Simulation summary

Crystal & Symmetry & Case & measured & Method & Remark & Result \\
\hline
SnPbSeTe & P4/nmm, No. 129 & -0.75% isotropic strain within the (001) plane & - & LDA & doubtful & real refractive index (589 nm) 4.564; extinction coefficient κ (λ = 589 nm) 4.698 \\
W5Mo7 & P2/m & +1% biaxial strain in the (001) plane & - & PBEsol & doubtful & real refractive index (589 nm) 4.130 \\
Ni3Sn2Sb & P4/mmm, No. 123 & - & - & PBEsol & doubtful & real refractive index (589 nm) 2.839 \\
SnSe & I4/mmm, No. 139 & - & SnSe (Pnma): refractive index = 3.595 (extrapolated to infinite wavelength) & r²SCAN+rVV10 & doubtful & real refractive index (589 nm) 4.569 \\
TaNbRh6 & P4/mmm & - & - & r2SCAN & doubtful: two programs disagree under PBEsol & real refractive index (589 nm) 4.983; extinction coefficient κ (λ = 193 nm) 2.435 \\
In3Au2P5 & P4/mmm, No. 123 & - & - & MS1 & doubtful & real refractive index (589 nm) 2.568; extinction coefficient κ (λ = 193 nm) 2.171 \\
Ga4SbBi3 & P-43m, No. 215 & - & - & r2SCAN & doubtful & real refractive index (589 nm) 3.470 \\
CsCl-type NiTi & - & under 8 GPa pressure & - & r2SCAN & doubtful: two programs disagree under PBEsol & real refractive index (589 nm) 2.636 \\
MgIn2Se4 & I422, No. 97 & under 4 GPa pressure & - & r2SCAN & doubtful: two programs disagree under PBEsol & real refractive index (589 nm) 3.316 \\
Ti2Pt2In & P4/mbm & - & - & PBEsol & doubtful & real refractive index (589 nm) 3.185 \\
Cs2GeClBr3 & Immm, No. 71 & - & - & r2SCAN & - & real refractive index (589 nm) 2.214; real refractive index (193 nm) 1.561 \\
GeH4 & Pmma, No. 51 & - & - & LDA & doubtful & real refractive index (589 nm) 1.411 \\